{"formula": "α-quartz SiO2(10-10) with 7.6 vicinal silanols per nm²", "case": "C atom (bonded to 3 H and Al; C-Al 1.97 Å) of intact adsorbed AlMe3, coverage 0.76 per nm²", "xc": "HSE06 ΔSCF on r²SCAN+rVV10 geometries", "remark": "its lab check passed, but had no case like this", "E_B(C 1s) (adsorbate-free surface E_vac = 0, calibrated to one experimental line) [eV]": 288.34}
{"formula": "clean monoclinic HfO2(-111) slab", "case": "C atom (in C2F3O2; bonded to 3 F and C) of reacted CF3COOH (split into C2F3O2 (on Hf) and H (on O)), θ = 0.76 nm⁻²", "xc": "HSE06 ΔSCF on r²SCAN+rVV10 geometries", "remark": "its lab check passed, but had no case like this; other products may be lower", "E_B(C 1s) (adsorbate-free surface E_vac = 0, calibrated to one experimental line) [eV]": 297.81}